{"compound": "Cu2ZnSnS4", "space_group": "I-4", "system": "neutral Cu vacancy (site 2 of 2), 32-atom cell, from the pure elements", "method": "PET-OMat-S (machine-learned potential)", "formation enthalpy [eV]": 0.64}
{"compound": "monoclinic CuCd₂InSe₄", "space_group": "Cm", "system": "neutral Cd on the In site (CdIn), 32-atom cell, chemical potentials of the pure elements", "method": "vdW-DF2", "remark": "doubtful: it includes the strain energy of another functional's geometry", "formation enthalpy [eV]": 0.15}